Computed values

We ran LAK on r2SCAN geometries on an O atom (bonded to 1 In and 2 Zn; to 2 In and 2 Zn without the defect; 2.94 Å from the defect) at an O vacancy holding one H (charge -1; as H on metal; the missing O was bonded to 1 In, 1 Ga and 2 Zn; nearest metals Zn at 1.9 Å, Ga at 1.9 Å, In at 2.3 Å, Zn at 2.4 Å and Ga at 3.5 Å) in a-InGaZnO4 (low density, 5.53 g/cc) (remark: such values missed their lab check; a learned potential made the glass; it may ionize in a larger cell; metals trap two of the electrons, and in HSE06 such forms are almost never as stable as charge +1) and found that its ¹⁷O quadrupole coupling C_Q (eQV_zz/h) is 4.65 MHz. We ran DFT-r2SCAN on an O atom (bonded to 3 In and 1 Ga; 2.66 Å from the defect) at an O vacancy holding one H (charge +1; as H on metal; the missing O was bonded to 1 In and 3 Ga; nearest metals Ga at 1.8 Å, In at 2.0 Å, Ga at 2.5 Å, Ga at 2.7 Å and Ga at 3.0 Å) in amorphous In-Ga-O with In:Ga = 1:1 (remark: such values missed their lab check; a learned potential made the glass) and found that its ¹⁷O quadrupole coupling C_Q (eQV_zz/h) is 2.33 MHz and its ηQ is 0.62. When an O atom (bonded to 2 In and 2 Zn at 1.94 to 2.42 Å) in amorphous In-Ga-Zn-O (In:Ga:Zn = 3:1:2) (defect-free quenched configuration #2) is calculated with HSE06 on r2SCAN geometries (remark: such values missed their lab check; a learned potential made the glass), the ¹⁷O quadrupole coupling C_Q (eQV_zz/h) is -2.84 MHz. We ran HSE06 on r2SCAN geometries on an O atom (bonded to 1 Ga and 2 Zn; 3.38 Å from the defect) at an O vacancy (charge +2; the missing O was bonded to 1 In and 2 Ga; nearest metals In at 2.0 Å, Ga at 2.6 Å, Ga at 2.7 Å, Zn at 3.1 Å and Zn at 3.3 Å) in amorphous In-Ga-Zn-O (In:Ga:Zn = 2:1:1) (remark: such values missed their lab check; a learned potential made the glass) and found that its ¹⁷O quadrupole coupling C_Q (eQV_zz/h) is 4.93 MHz. We ran LAK on r2SCAN geometries on an O atom (bonded to 1 In, 1 Ga and 2 Zn; 3.54 Å from the defect) at an O vacancy holding one H (charge -1; as H on metal; the missing O was bonded to 2 In and 2 Zn; nearest metals Zn at 1.9 Å, In at 2.1 Å, In at 2.1 Å, Zn at 2.5 Å and In at 3.2 Å) in amorphous In-Ga-Zn-O (In:Ga:Zn = 5:1:6) (remark: such values missed their lab check; a learned potential made the glass; it may ionize in a larger cell; metals trap two of the electrons, and in HSE06 such forms are almost never as stable as charge +1) and found that its ¹⁷O quadrupole coupling C_Q (eQV_zz/h) is 2.28 MHz. We ran HSE06 on r2SCAN geometries on an O atom (bonded to 1 In, 2 Ga and 1 Zn; 2.41 Å from the defect) at an O vacancy holding two H (charge 0; as two H on metals; the missing O was bonded to 2 In and 1 Ga; nearest metals In at 1.8 Å, Ga at 1.8 Å, In at 2.3 Å, Ga at 3.1 Å and Ga at 3.2 Å) in amorphous In-Ga-Zn-O (In:Ga:Zn = 1:3:2) (remark: such values missed their lab check; a learned potential made the glass; the sign means little, as η is near 1) and found that its ¹⁷O quadrupole coupling C_Q (eQV_zz/h) is -4.20 MHz. When an O atom (bonded to 1 In, 2 Ga and 1 Zn at 1.86 to 2.24 Å) in amorphous In-Ga-Zn oxide (In:Ga:Zn = 2:2:1) (defect-free, quenched sample 1) is calculated with DFT-r2SCAN (remark: such values missed their lab check; a learned potential made the glass), the ¹⁷O quadrupole coupling C_Q (eQV_zz/h) is 3.29 MHz and the ηQ is 0.55. When an O atom (bonded to 2 In and 1 Zn; 1.75 Å from the defect) at interstitial H (charge +1; as a hydroxyl; nearest metals Zn at 2.2 Å, In at 2.5 Å, In at 2.6 Å, In at 2.7 Å and In at 2.9 Å) in amorphous In-Ga-Zn-O (In:Ga:Zn = 10:1:1) is calculated with DFT-r2SCAN (remark: such values missed their lab check; a learned potential made the glass), the ¹⁷O quadrupole coupling C_Q (eQV_zz/h) is 4.87 MHz and the ηQ is 0.49. We ran LAK on r2SCAN geometries on an O atom (bonded to 4 Zn; 3.49 Å from the defect) at interstitial H (charge +1; as a hydroxyl; nearest metals Zn at 2.5 Å, Zn at 2.5 Å, In at 2.6 Å, Zn at 2.7 Å and In at 2.7 Å) in amorphous In-Ga-Zn-O (In:Ga:Zn = 1:1:4) (remark: such values missed their lab check; a learned potential made the glass; includes a lasting rearrangement of the glass) and found that its ¹⁷O quadrupole coupling C_Q (eQV_zz/h) is 2.44 MHz. When an O atom (bonded to 2 In and 2 Zn; 3.91 Å from the defect) at interstitial H (charge +1; as a hydroxyl; nearest metals Zn at 2.2 Å, Zn at 2.4 Å, Zn at 2.5 Å, Ga at 2.5 Å and In at 2.7 Å) in amorphous In-Ga-Zn-O (In:Ga:Zn = 1:1:2) is calculated with LAK on r2SCAN geometries (remark: such values missed their lab check; a learned potential made the glass; the sign means little, as η is near 1), the ¹⁷O quadrupole coupling C_Q (eQV_zz/h) is 1.70 MHz. When an O atom (bonded to 3 Ga at 1.81 to 1.95 Å) in amorphous Ga-Zn oxide (Ga:Zn = 5:1) (defect-free, quenched sample 2) is calculated with LAK on r2SCAN geometries (remark: such values missed their lab check; a learned potential made the glass), the ¹⁷O quadrupole coupling C_Q (eQV_zz/h) is 3.81 MHz. When an O atom (bonded to 1 In and 2 Zn; 3.48 Å from the defect) at an O vacancy (charge +2; the missing O was bonded to 1 In and 3 Zn; nearest metals Zn at 2.0 Å, Zn at 2.2 Å, Zn at 2.5 Å, In at 2.6 Å and Zn at 3.4 Å) in amorphous In-Zn-O with In:Zn = 1:1 is calculated with DFT-r2SCAN (remark: such values missed their lab check; a learned potential made the glass), the ¹⁷O quadrupole coupling C_Q (eQV_zz/h) is 3.57 MHz and the ηQ is 0.82. When an O atom (bonded to 3 In; 2.44 Å from the defect) at interstitial H (charge -1; as H on metal; nearest metals In at 1.9 Å, In at 1.9 Å, In at 2.6 Å, In at 2.6 Å and In at 3.8 Å) in amorphous In2O3 is calculated with LAK on r2SCAN geometries (remark: such values missed their lab check; a learned potential made the glass; usually not the lowest form at this charge), the ¹⁷O quadrupole coupling C_Q (eQV_zz/h) is 5.55 MHz. When an O atom (bonded to 4 In; 2.76 Å from the defect) at interstitial H (charge -1; as H on metal; nearest metals In at 1.9 Å, In at 2.1 Å, In at 2.9 Å, In at 3.2 Å and In at 3.7 Å) in amorphous In-Ga-Zn-O (In:Ga:Zn = 3:1:1) is calculated with HSE06 on r2SCAN geometries (remark: such values missed their lab check; a learned potential made the glass; usually not the lowest form at this charge; includes a lasting rearrangement of the glass), the ¹⁷O quadrupole coupling C_Q (eQV_zz/h) is -2.06 MHz. When an O atom (bonded to 3 Ga; 2.71 Å from the defect) at interstitial H (charge -1; as H on metal; nearest metals Ga at 1.6 Å, Ga at 2.6 Å, Ga at 3.1 Å, Ga at 3.2 Å and Ga at 3.3 Å) in amorphous In-Ga-O with In:Ga = 1:5 is calculated with LAK on r2SCAN geometries (remark: such values missed their lab check; a learned potential made the glass; usually not the lowest form at this charge), the ¹⁷O quadrupole coupling C_Q (eQV_zz/h) is 3.83 MHz. We ran LAK on r2SCAN geometries on an O atom (bonded to 1 In and 3 Zn; 3.20 Å from the defect) at interstitial H (charge +1; as a hydroxyl; nearest metals Zn at 2.4 Å, Zn at 2.5 Å, Zn at 2.6 Å, Zn at 2.6 Å and Zn at 2.7 Å) in amorphous In-Zn-O with In:Zn = 1:5 (remark: such values missed their lab check; a learned potential made the glass; includes a lasting rearrangement of the glass) and found that its ¹⁷O quadrupole coupling C_Q (eQV_zz/h) is -2.61 MHz. When an O atom (bonded to 2 In and 2 Zn at 1.93 to 2.31 Å) in amorphous In-Zn-O with In:Zn = 1:3 (defect-free quenched configuration #4) is calculated with LAK on r2SCAN geometries (remark: such values missed their lab check; a learned potential made the glass), the ¹⁷O quadrupole coupling C_Q (eQV_zz/h) is 1.96 MHz. When an O atom (bonded to 1 In and 3 Zn at 1.96 to 2.30 Å) in amorphous In-Zn oxide (In:Zn = 1:2) (defect-free, quenched sample 2) is calculated with r2SCAN with semicore states (remark: such values missed their lab check; a learned potential made the glass), the ¹⁷O quadrupole coupling C_Q (eQV_zz/h) is 4.76 MHz. When an O atom (bonded to 2 Ga and 1 Zn; 2.45 Å from the defect) at an O vacancy (charge 0; the missing O was bonded to 3 Ga; nearest metals Ga at 1.4 Å, Ga at 1.6 Å, Ga at 2.1 Å, Ga at 2.8 Å and Ga at 3.4 Å) in amorphous In-Ga-Zn oxide (In:Ga:Zn = 1:4:1) is calculated with LAK on r2SCAN geometries (remark: such values missed their lab check; a learned potential made the glass), the ¹⁷O quadrupole coupling C_Q (eQV_zz/h) is 4.75 MHz. When an O atom (bonded to 2 In and 2 Zn; 3.20 Å from the defect) at an O vacancy holding one H (charge -1; as H on metal; the missing O was bonded to 1 In and 2 Zn; nearest metals Zn at 1.9 Å, Zn at 2.2 Å, In at 2.4 Å, In at 2.8 Å and Zn at 3.1 Å) in amorphous In-Ga-Zn oxide (In:Ga:Zn = 2:1:3) is calculated with LAK on r2SCAN geometries (remark: such values missed their lab check; a learned potential made the glass; it may ionize in a larger cell; metals trap two of the electrons, and in HSE06 such forms are almost never as stable as charge +1), the ¹⁷O quadrupole coupling C_Q (eQV_zz/h) is 3.44 MHz. We ran LAK on r2SCAN geometries on an O atom (bonded to 2 In and 1 Ga; 2.79 Å from the defect) at an O vacancy holding one H (charge +1; as H on metal; the missing O was bonded to 3 In and 1 Ga; nearest metals In at 2.2 Å, In at 2.2 Å, In at 2.3 Å, Ga at 2.4 Å and In at 3.1 Å) in amorphous In-Ga-Zn oxide (In:Ga:Zn = 4:1:1) (remark: such values missed their lab check; a learned potential made the glass) and found that its ¹⁷O quadrupole coupling C_Q (eQV_zz/h) is 4.10 MHz. We ran HSE06 on r2SCAN geometries on an O atom (bonded to 1 In, 1 Ga and 2 Zn; 3.55 Å from the defect) at an O vacancy holding one H (charge -1; as H on metal; the missing O was bonded to 2 In and 1 Ga; nearest metals Ga at 1.7 Å, In at 2.1 Å, Zn at 2.7 Å, In at 3.4 Å and Zn at 3.5 Å) in amorphous In-Ga-Zn-O (In:Ga:Zn = 4:2:3) (remark: such values missed their lab check; a learned potential made the glass; it may ionize in a larger cell; metals trap two of the electrons, and in HSE06 such forms are almost never as stable as charge +1; includes a lasting rearrangement of the glass) and found that its ¹⁷O quadrupole coupling C_Q (eQV_zz/h) is -3.30 MHz. We ran DFT-r2SCAN on an O atom (bonded to 1 In, 2 Ga and 1 Zn at 1.86 to 2.49 Å) in amorphous In-Ga-Zn-O (In:Ga:Zn = 2:3:1) (defect-free quenched configuration #1) (remark: such values missed their lab check; a learned potential made the glass) and found that its ¹⁷O quadrupole coupling C_Q (eQV_zz/h) is 3.12 MHz and its ηQ is 0.87.